ωB97M-V//ωB97X-D3(BJ) predicts that SnCl(OH)2⁺ → OH⁺ + SnCl(OH) (gas phase) (remark: not checked against measurements) has a dissociation energy at 0 K of 6.44 eV. ωB97M-V//ωB97X-D3(BJ) gives the gas-phase dissociation AlMe2(iPr)⁺ → AlMe2 + iPr⁺ (remark: not checked against measurements) a dissociation energy at 0 K of 2.48 eV. ωB97M-V//ωB97X-D3(BJ) gives gas-phase cleavage of the parent ion FeCl(CO)4⁺ into the fragment ion Fe(CO)4⁺ and atomic Cl (remark: not checked against measurements; far from the other functionals; a ground state's spin is unsure) a dissociation energy at 0 K of 2.28 eV. ωB97M-V//ωB97X-D3(BJ) predicts that the gas-phase reaction PbOCl2⁻ → PbCl2⁻ + O (remark: not checked against measurements) has a dissociation energy at 0 K of 3.11 eV. ωB97M-V//ωB97X-D3(BJ) predicts that the gas-phase dissociation GaI2⁻ → GaI + I⁻ (remark: not checked against measurements) has a dissociation energy at 0 K of 1.22 eV. ωB97M-V//ωB97X-D3(BJ) predicts that the gas-phase reaction TiFCl⁻ → TiF⁻ + Cl (remark: not checked against measurements; a ground state's spin is unsure) has a dissociation energy at 0 K of 5.23 eV. ωB97M-V//ωB97X-D3(BJ) predicts that gas-phase cleavage of the parent ion NbCl5(CO)⁺ into the fragment ion NbCl4(CO)⁺ and atomic Cl (remark: not checked against measurements) has a dissociation energy at 0 K of 0.62 eV. ωB97M-V//ωB97X-D3(BJ) predicts that the gas-phase reaction AsH2(OH)⁻ → AsH(OH)⁻ + H (remark: not checked against measurements; more diffuse functions might bind the anion more; the ion is at best metastable) has a dissociation energy at 0 K of 1.53 eV. ωB97M-V//ωB97X-D3(BJ) gives the gas-phase dissociation Si(NMe2)(OEt)⁺ → Si(OEt)⁺ + NMe2 (remark: not checked against measurements) a dissociation energy at 0 K of 1.89 eV. ωB97M-V//ωB97X-D3(BJ) gives the gas-phase dissociation InHMeCl⁻ → InHMe⁻ + Cl (remark: not checked against measurements) a dissociation energy at 0 K of 3.95 eV. ωB97M-V//ωB97X-D3(BJ) gives the gas-phase dissociation TiO(OH)⁻ → TiO⁻ + OH (remark: not checked against measurements; a ground state's spin is unsure) a dissociation energy at 0 K of 4.50 eV. ωB97M-V//ωB97X-D3(BJ) gives the gas-phase dissociation Nb(SH)5⁺ (rearranged) → Nb(SH)4⁺ + SH (remark: not checked against measurements) a dissociation energy at 0 K of 1.12 eV. ωB97M-V//ωB97X-D3(BJ) gives the gas-phase dissociation GeH2Ph⁻ → GeHPh + H⁻ (remark: not checked against measurements) a dissociation energy at 0 K of 3.21 eV. ωB97M-V//ωB97X-D3(BJ) predicts that the gas-phase dissociation Htriaz⁺ (rearranged) → (CH3)2CHNNNH + iPr⁺ (parent molecule: 1,3-diisopropyltriazene) (remark: not checked against measurements; the ion is at best metastable) has a dissociation energy at 0 K of 3.13 eV. ωB97M-V//ωB97X-D3(BJ) predicts that the gas-phase dissociation Sn(OMe)2⁺ (rearranged) → Sn(OMe)⁺ + OCH3 (remark: not checked against measurements) has a dissociation energy at 0 K of 1.54 eV. ωB97M-V//ωB97X-D3(BJ) predicts that the gas-phase dissociation SnF4(NMe3)⁻ → SnF3(NMe3)⁻ (as loosely held pieces) + F (remark: not checked against measurements) has a dissociation energy at 0 K of 3.00 eV. ωB97M-V//ωB97X-D3(BJ) gives the gas-phase dissociation Ni(C2H4)(CO)2⁺ → Ni(C2H4)(CO)⁺ + CO (remark: not checked against measurements; far from the other functionals; the double hybrid and the other functionals disagree) a dissociation energy at 0 K of 0.87 eV. ωB97M-V//ωB97X-D3(BJ) gives C(OH)⁺(g) → C(g) + OH⁺(g) (remark: not checked against measurements) a dissociation energy at 0 K of 10.65 eV. ωB97M-V//ωB97X-D3(BJ) gives the dissociation of gaseous PH2(NH2)⁺ into PH(NH2) and H⁺ (remark: not checked against measurements; a structure keeps a stray imaginary mode) a dissociation energy at 0 K of 8.10 eV. ωB97M-V//ωB97X-D3(BJ) gives the gas-phase reaction HfI2⁻ → HfI⁻ + I (remark: not checked against measurements; includes a large, rough spin-orbit shift) a dissociation energy at 0 K of 4.39 eV. ωB97M-V//ωB97X-D3(BJ) gives the gas-phase dissociation GaHI⁺ → GaI + H⁺ (remark: not checked against measurements) a dissociation energy at 0 K of 7.30 eV. ωB97M-V//ωB97X-D3(BJ) predicts that the gas-phase dissociation Ga(SMe)3⁺ → Ga(SMe)2 + SMe⁺ (remark: not checked against measurements) has a dissociation energy at 0 K of 3.90 eV. ωB97M-V//ωB97X-D3(BJ) gives gas-phase cleavage of the parent ion Zn(SiCl3)Cl⁺ into the fragment ion Zn(SiCl3)⁺ and atomic Cl (remark: not checked against measurements) a dissociation energy at 0 K of 1.78 eV. ωB97M-V//ωB97X-D3(BJ) gives the gas-phase dissociation AlOCl2⁺ (rearranged) → AlCl2⁺ + O (remark: not checked against measurements) a dissociation energy at 0 K of 2.15 eV. ωB97M-V//ωB97X-D3(BJ) predicts that the gas-phase dissociation InCl3(thf)⁺ → InCl3⁺ + THF (thf: tetrahydrofuran) (remark: not checked against measurements) has a dissociation energy at 0 K of 2.25 eV. ωB97M-V//ωB97X-D3(BJ) predicts that the gas-phase dissociation of the loosely bound CF3OCH3⁻ complex into CF3O⁻ and CH3 (parent molecule: methyl trifluoromethyl ether) (remark: not checked against measurements) has a dissociation energy at 0 K of 0.13 eV. ωB97M-V//ωB97X-D3(BJ) predicts that the gas-phase reaction TaCl5(NH3)⁻ → TaCl4(NH3)⁻ + Cl (remark: not checked against measurements) has a dissociation energy at 0 K of 4.44 eV. ωB97M-V//ωB97X-D3(BJ) gives the gas-phase dissociation PtMe(cod)⁻ (rearranged) → PtMe⁻ + cod (cod: 1,5-cyclooctadiene) (remark: not checked against measurements) a dissociation energy at 0 K of 2.00 eV. ωB97M-V//ωB97X-D3(BJ) gives SnO(OH)2⁺ → OH⁺ + SnO(OH) (gas phase) (remark: not checked against measurements) a dissociation energy at 0 K of 6.22 eV. ωB97M-V//ωB97X-D3(BJ) predicts that the gas-phase dissociation Ru(EtCp)(CO)2⁻ → Ru(EtCp)(CO)⁻ + CO (remark: not checked against measurements) has a dissociation energy at 0 K of 2.74 eV. ωB97M-V//ωB97X-D3(BJ) gives the gas-phase dissociation 4-CF3C6H4NH2⁺ → C7H6F2N (SMILES Nc1ccc([C](F)F)cc1) + F⁺ (parent molecule: 4-(trifluoromethyl)aniline) (remark: not checked against measurements) a dissociation energy at 0 K of 14.54 eV. ωB97M-V//ωB97X-D3(BJ) gives the gas-phase dissociation ZrCl2(OH)⁺ → ZrCl(OH)⁺ + Cl (remark: not checked against measurements) a dissociation energy at 0 K of 4.62 eV.